Q: What does DD-RSH-CAM give for interstitial Ni in tetragonal PbTiO3 [P4mm] (remark: this charge state isn't settled)?
A: The nearest-neighbor Ni-O distance (charge state +3) is 1.82 Å, the nearest-neighbor Ni-O distance (charge state +2) is 1.85 Å, the nearest-neighbor Ni-O distance (charge state +1) is 1.98 Å and the nearest-neighbor Ni-O distance (charge state 0) is 1.97 Å.

Task: estimate the DD-RSH-CAM result for an interstitial nickel atom in tausonite (SrTiO3).
Answer: nearest-neighbor Ni-O distance (charge state +4) 1.76 Å, nearest-neighbor Ni-O distance (charge state +3) 1.76 Å, nearest-neighbor Ni-O distance (charge state +2) 1.84 Å, nearest-neighbor Ni-O distance (charge state +1) 2.00 Å and nearest-neighbor Ni-O distance (charge state 0) 1.99 Å